DFT results

Task: estimate the r2SCAN meta-GGA result for NbO2 (I41/amd).
Answer: ΔE_f -2.72 eV/atom
When NbO2 (I41/a) is measured, the formation enthalpy is -795 kJ/mol (298 K).

Task: estimate the DFT (PBEsol) result for Mo5Pt4Mn (P4/mmm).
Answer: ΔE_f -0.22 eV/atom

Q: What does DFT (PBEsol) give for In2SnGeO7 (Cm)?
A: The ΔE_f is -1.65 eV/atom.

Q: What does HSE06 hybrid DFT give for CsCrSO6 (P312) (remark: doubtful: it includes the strain energy of another functional's geometry)?
A: The ΔE_f is -1.31 eV/atom.

Q: What does DFT (PBEsol) give for Co3Pt (P-6m2)?
A: The ΔE_f is 0.04 eV/atom.

Task: estimate the DFT (PBEsol) result for ZnHg3S4 (R3m).
Answer: ΔE_f -0.31 eV/atom

Q: What does HSE06 hybrid DFT give for Ba2BiI (P4/mmm) (remark: doubtful: it includes the strain energy of another functional's geometry)?
A: The ΔE_f is -1.47 eV/atom.

Task: estimate the DFT-LDA result for Ti3Fe2Pd (P4/mmm).
Answer: ΔE_f -0.55 eV/atom

Q: What does HSE06 hybrid DFT give for ZrMoSi (I4/mmm) (remark: doubtful: it includes the strain energy of another functional's geometry)?
A: The ΔE_f is -0.72 eV/atom.

Q: What does DFT (PBEsol) give for SrAg2Pd (Cmcm)?
A: The ΔE_f is -0.29 eV/atom.

Task: estimate the DFT-LDA result for Zn6S3SeTe2 (Cm) (remark: doubtful: it includes the strain energy of another functional's geometry).
Answer: ΔE_f -0.51 eV/atom

Task: estimate the r2SCAN meta-GGA result for Hf6NiAs2 (P-62m) (remark: doubtful: it includes the strain energy of another functional's geometry).
Answer: ΔE_f -0.75 eV/atom

Q: What does MACE-MPA-0 (machine-learned potential) give for Hf2Ti3Fe (R-3m)?
A: The ΔE_f is -0.08 eV/atom.

Q: What does MACE-MPA-0 (machine-learned potential) give for Cu2ZnPbTe4 (Aem2)?
A: The ΔE_f is -0.19 eV/atom.

Task: estimate the r2SCAN meta-GGA result for Ag8Co (I4/mmm) (remark: not the ground state).
Answer: ΔE_f 0.12 eV/atom

Q: What does AM05 give for BaMg2AsBi (Cm) (Cm order with 61% unlike pairs) (remark: doubtful: it includes the strain energy of another functional's geometry)?
A: The ΔE_f is -0.73 eV/atom.

Task: estimate the optB88-vdW result for InAl3P2As2 (Cmm2) (remark: doubtful: it includes the strain energy of another functional's geometry).
Answer: ΔE_f -0.55 eV/atom

Q: What does HSE06+D3(BJ) give for Nb2CSe2 (P-3m1)?
A: The ΔE_f is -0.94 eV/atom.

Q: What does PET-OMat-S (machine-learned potential) give for Ni3Sn2Sb (Cmcm)?
A: The ΔE_f is -0.27 eV/atom.

Task: estimate the HSE06 hybrid DFT result for TiGaH6 (R-3m).
Answer: ΔE_f 0.28 eV/atom

Q: What does DFT (PBEsol) give for Zn5Se4Te (Immm)?
A: The ΔE_f is -0.35 eV/atom.

Q: What does r2SCAN meta-GGA give for Cs2RhCl4IBr (I4mm)?
A: The ΔE_f is -1.38 eV/atom.

Task: estimate the HSE06 hybrid DFT result for HgZn6Te7 (R3m).
Answer: ΔE_f -0.56 eV/atom

Task: estimate the PET-OMat-S (machine-learned potential) result for Ba4Sn2Sb5 (P2/m).
Answer: ΔE_f -0.70 eV/atom